amorphous HfO$_2$ surface with an OH density of 6.7 nm⁻², reaction O-H* + HfCl4 → O-HfCl3* + HCl at a full inhibitor layer of butanoic acid (bound by nPrCOOH + OH* → C4H7O2* + H2O; 5.0 per nm²), cell footprint 1.19 nm² / ωB97M-V//r2SCAN+rVV10 (remark: not checked against measurements; a lower path may exist; from a constrained structure, not a true saddle; one patch of a glass that a learned potential made) / E$_{TS}$ relative to the separated reactants 2.52 eV / transition-state energy relative to the adsorbed state 3.05 eV / TS energy on the inhibited surface relative to that on the uninhibited surface, each at its best site 4.12 eV
clean Ru(0001) surface, reaction Hf(MeCp)2Me2 → C14H19Hf* + H* (by C-H scission; Hf(MeCp)2Me2 = dimethylbis(methylcyclopentadienyl)hafnium), cell footprint 1.57 nm² / optB88-vdW//r2SCAN+rVV10 (remark: r2SCAN+rVV10 missed its lab check on barriers; a higher saddle may lie on the way; a lower path may exist) / E$_{TS}$ relative to the separated reactants -1.67 eV
bare TiN(100), reaction Co(CO)3(NO) → Co(CO)3* + NO*, 1.16 nm² cell / optB88-vdW//r2SCAN+rVV10 (remark: r2SCAN+rVV10 missed its lab check on barriers; the saddle may be that of another motion) / E$_{TS}$ relative to the separated reactants -1.07 eV
clean W(110) surface, reaction Hf(NMe2)4 → C8H23HfN4* + H* (by C-H scission; Hf(NMe2)4 = tetrakis(dimethylamido)hafnium) at a full inhibitor layer of aniline (bound by aniline → C6H6N* + ½ H2; 2.7 per nm²), less one molecule per cell,, cell footprint 1.48 nm² / optB88-vdW//r2SCAN+rVV10 (remark: not checked against measurements) / E$_{TS}$ relative to the separated reactants -0.35 eV / transition-state energy relative to the adsorbed state 0.82 eV / TS energy on the inhibited surface relative to that on the uninhibited surface, each at its best site 2.57 eV / ΔE$_{rxn}$ (separated reactants → adsorbed products) -1.48 eV
clean Cu(111) surface, reaction [C6H6N]* + Ta(NMe2)5 → NMe2* + [C6H6N]Ta(NMe2)4 (Ta(NMe2)5 = pentakis(dimethylamido)tantalum) at a full inhibitor layer of aniline (bound by aniline → C6H6N* + ½ H2; 5.4 per nm²), less one molecule per cell,, cell footprint 1.48 nm² / rev-vdW-DF2//r2SCAN+rVV10 (remark: not checked against measurements; a surface atom is drawn up, over an unknown barrier; an inhibitor lifts off the surface, over an unknown barrier; from a constrained structure, not a true saddle; the products lie above the transition state) / E$_{TS}$ relative to the separated reactants 1.28 eV
amorphous SiO$_2$ surface with an OH density of 4.1 nm⁻², reaction O-H* + RuCpEt(CO)2 → O-Ru(C5H5)(CO)2* + C2H6 (RuCpEt(CO)2 = dicarbonyl(cyclopentadienyl)(ethyl)ruthenium) at a full inhibitor layer of acetic acid (bound by AcOH + OH* → C2H3O2* + H2O; 3.4 per nm²), cell footprint 1.45 nm² / ωB97M-V//r2SCAN+rVV10 (remark: not checked against measurements; a higher saddle may lie on the way; a spectator ligand has slipped on or left its metal; an unconfirmed saddle; one patch of a glass that a learned potential made; the slab has a lower form) / E$_{TS}$ relative to the separated reactants 2.68 eV / transition-state energy relative to the adsorbed state 3.47 eV / TS energy on the inhibited surface relative to that on the uninhibited surface, each at its best site 2.62 eV